DFT results

formula & symmetry & experimental value & theory & result \\
\hline
Rb4Ni3Cl10 & I4/mmm & - & r2SCAN & density 3.48 g/cm³; energy above competing phases 35 meV/atom; cohesive energy 3.38 eV/atom \\
Sc-Ni compound ScNi & Pm-3m, #221 & - & r2SCAN & density 5.53 g/cm³; energy above competing phases -48 meV/atom; cohesive energy 4.81 eV/atom; states at Fermi level 0.65 per eV per atom \\
RbClO3 & P213 & RbClO3 (hexagonal, R3m): density = 3.19 g/cm³ & PBE & density 2.51 g/cm³; energy above competing phases 75 meV/atom; cohesive energy 3.03 eV/atom \\
Ca6ScPt3 & P63mc & - & PBE & density 5.14 g/cm³; energy above competing phases 26 meV/atom; cohesive energy 3.95 eV/atom; states at Fermi level 0.53 per eV per atom \\
V-Ru compound V$_{7}$Ru & P4/mmm, #123 & - & PBEsol & density 7.35 g/cm³; states at Fermi level 1.14 per eV per atom \\
UAsS & P4/nmm, #129 & density = 9.326 g/cm³ (PbFCl type, X-ray diffraction) & r2SCAN & density 8.91 g/cm³; energy above competing phases -124 meV/atom; cohesive energy 5.25 eV/atom; states at Fermi level 0.53 per eV per atom \\
MgVMoO4 & C2221 & - & r²SCAN+U & density 4.91 g/cm³; energy above competing phases 3 meV/atom \\
Y-Mn-Ru compound Y$_{2}$Mn$_{3}$Ru & R-3m, #166 & - & r2SCAN & density 6.56 g/cm³; cohesive energy 4.23 eV/atom; states at Fermi level 0.68 per eV per atom \\
MgSnBr$_{4}$ (magnesium tin bromide) & C2/m, #12 & - & r²SCAN+rVV10 & density 4.22 g/cm³; energy above competing phases 48 meV/atom; cohesive energy 3.09 eV/atom \\
LiMnFeCl$_{6}$ (lithium manganese iron chloride) & C2, #5 & - & r²SCAN+U & density 2.95 g/cm³; energy above competing phases 59 meV/atom \\
BaAuP (barium gold phosphide) & P6$_{3}$/mmc, #194 & - & PBE & density 7.73 g/cm³; energy above competing phases -115 meV/atom; cohesive energy 3.73 eV/atom; states at Fermi level 0.10 per eV per atom \\
Hf-Be compound HfBe & Pm-3m, #221 & - & r2SCAN & density 10.32 g/cm³; energy above competing phases 38 meV/atom; cohesive energy 5.19 eV/atom; states at Fermi level 0.24 per eV per atom \\
GdIrB4 & Cmmm & - & r2SCAN & density 10.45 g/cm³; energy above competing phases 15 meV/atom; cohesive energy 6.61 eV/atom; states at Fermi level 0.19 per eV per atom \\
Mn2CrCl6 & Pnnm & - & r²SCAN+U & density 3.04 g/cm³; energy above competing phases 27 meV/atom \\
Ta5WC4 & R3m & - & PBE & density 14.88 g/cm³; energy above competing phases 43 meV/atom; cohesive energy 8.58 eV/atom; states at Fermi level 0.28 per eV per atom \\
indium niobate & P2/c, #13 & - & r2SCAN & density 6.22 g/cm³; energy above competing phases -54 meV/atom; cohesive energy 5.88 eV/atom \\
Y$_{4}$AsP$_{3}$ & C2/m, #12 & - & r2SCAN & density 4.65 g/cm³; energy above competing phases 3 meV/atom; cohesive energy 5.54 eV/atom; states at Fermi level 0.07 per eV per atom \\
V$_{5}$Al$_{2}$C$_{3}$ (vanadium aluminum carbide) & R-3m, #166 & - & r2SCAN & density 5.09 g/cm³; energy above competing phases 3 meV/atom; cohesive energy 5.94 eV/atom; states at Fermi level 0.50 per eV per atom \\
AlFeN$_{2}$F$_{6}$ & Ima2, #46 & - & r²SCAN+U & density 2.94 g/cm³; energy above competing phases 21 meV/atom \\
BaPtGe (barium platinum germanide) & P2$_{1}$3, #198 & - & PBE & density 8.41 g/cm³; energy above competing phases -180 meV/atom; cohesive energy 4.63 eV/atom; states at Fermi level 0.223 per eV per atom \\
U$_{4}$B$_{3}$C$_{5}$ & Pmm2, #25 & - & r2SCAN & density 12.11 g/cm³; energy above competing phases 24 meV/atom; cohesive energy 6.98 eV/atom; states at Fermi level 0.52 per eV per atom \\
Ni3Co3O8 & Pmm2 & - & r²SCAN+U & density 5.62 g/cm³; states at Fermi level 0.073 per eV per atom \\
SrFeGe (strontium iron germanide) & P2$_{1}$/m, #11 & - & r2SCAN & density 4.77 g/cm³; energy above competing phases 190 meV/atom; cohesive energy 3.74 eV/atom; states at Fermi level 0.44 per eV per atom \\
OsV$_{2}$O$_{6}$ (osmium vanadium oxide) & P2$_{1}$, #4 & - & r2SCAN & density 7.14 g/cm³; cohesive energy 5.95 eV/atom; states at Fermi level 0.239 per eV per atom \\